Simulation summary

Formula & Symmetry & Functional & Volume [Å³ per atom] \\
\hline
CoPd7 & I4/mmm, #139 & DFT-PBEsol & 14.2 \\
PtPd & Pmmn, #59 & rev-vdW-DF2 & 15.1 \\